Computed values

MS2 predicts that neutral V_Sb in a sheet of Sb2Se2Te (35-atom supercell, referenced to the pure elements) (remark: doubtful: it includes the strain energy of another functional's geometry) has a defect formation energy of 1.48 eV.